Calculations on PtOsScLu in F4̄3m (pair: Os Pt) with a learned potential yield a minimum MLIP antisite pair formation energy (cells relaxed with the MLIP, not with DFT) of -0.17 eV and a MLIP energy of the most stable alternative ordering relative to the crystal (smallest cells, or any cell if clearly below the crystal, relaxed with the MLIP but not DFT) of -45 meV per atom. Calculations on Mg₂YSbO₆ in R3 with r²SCAN yield a theoretical lowest direct bandgap of 4.49 eV. With r²SCAN+rVV10, we obtain for Rb2LiIrH6 in Fm-3m a calculated density of 4.70 g/cc, an energy above the convex hull of competing phases of 119 meV per atom and a cohesive energy of the solid of 2.89 eV/atom. With r²SCAN+U, we obtain for rhombohedral lanthanum cobaltite a calculated density of 7.32 g/cc and an energy above the convex hull of competing phases of -28 meV per atom. When it is measured, the density is 7.3 g/cm³ (perovskite, from unit-cell volume). Calculations on InMg₂Li₂ in R3m with r²SCAN yield a heat of formation of -0.21 eV/atom. With PBE, we obtain for Pd₂Mg₃Y in P6/mmm a magnetic moment of 0.00 Bohr magnetons per atom. With HSE06, we obtain for Ti2Ru3Sb2 in R3m a theoretical VBM–CBM gap of 1.10 eV. With r²SCAN, we obtain for NaNbSeS in P3m1 a volume per atom of 19.2 A^3/atom.